DFT results

Formula & Case & Theory & Bond length from Si to the ligand's alcohol O [Å] & Smallest Si–O bond length to a hydroxido ligand [Å] & Maximum Si–OH bond distance [Å] \\
\hline
[Si(C$_4$H$_5$O$_6$)(OH)$_3$] in water & tetrahedral, singlet, ligand bound by 1 alcohol O, protonated at alcohol O and carboxyl O ×2; ligand, in any protonation state: L-tartrate & B3LYP-D4/C-PCM with no outer waters & 1.639 & 1.630 & 1.635 \\